Simulation summary

amorphous Al2O3 with 7.2 OH per nm², reaction SiMe3(NMe2) → SiMe3* + NMe2* (SiMe3(NMe2) = (dimethylamino)trimethylsilane), 1.11 nm² cell by r2SCAN+rVV10 (remark: not checked against measurements; one patch of a glass that a learned potential made; the slab has a lower form) => ΔE_r for forming the adsorbed products from the non-interacting reactants 0.02 eV